DFT results

compound & system & method & remark & result \\
\hline
wet-chemical oxidation of the Ge–Ge bond in the germanium model GeH(GeH3)2-GeH3 with aqueous H2O2 as the oxidant & oxidation by a one-step mechanism, 1 mol dm⁻³ etchant, 3 explicit water molecules added & PBE0-D3(BJ)/SMD//B3LYP-D4 & this method missed its lab check & Gibbs energy of the transition state relative to the separated reactants (2 Ge-O bonds form, Ge-Ge breaks and O-O breaks, 25 °C) 167.7 kJ/mol \\
oxidation of SiH-H at its Si-H bond, on an edge of an H-capped ten-atom cage cluster of silicon mimicking the (100) face, by H2O2 with HCl in aqueous solution & 3 additional explicit water molecules, 1 M preassociated etchant, single-step oxidation & ωB97M-V/C-PCM//B3LYP-D4 & this method missed its lab check; probably too high, as this functional overestimates saddles with a long O-O bond & Gibbs energy of the transition state relative to the separated reactants (Si-O forms, H-O forms, Si-H breaks, O-O breaks and H transfer, 25 °C) 141.9 kJ/mol \\